Computed values

ωB97M-V//ωB97X-D3(BJ) run on the gas-phase ion-pair formation e⁻ + SiMe2Br2 → SiMe2Br⁺ + Br⁻ + e⁻ (remark: not checked against measurements) finished: thermodynamic threshold energy at 0 K = 7.49 eV
B2GP-PLYP-D3(BJ)//ωB97X-D3(BJ) run on gas-phase dissociative ionization e⁻ + AlCl(NHMe) → Al(NHMe) + Cl⁺ + 2 e⁻ (remark: not checked against measurements) finished: thermodynamic threshold energy at 0 K = 16.24 eV